[DFT (LDA)] In3Bi3Se7S (R3m, No. 160) (remark: doubtful: it includes the strain energy of another functional's geometry): ΔH_mix relative to In3Bi3Se8 (R-3m) and In3Bi3S8 (R-3m) = 1.562 meV atom⁻¹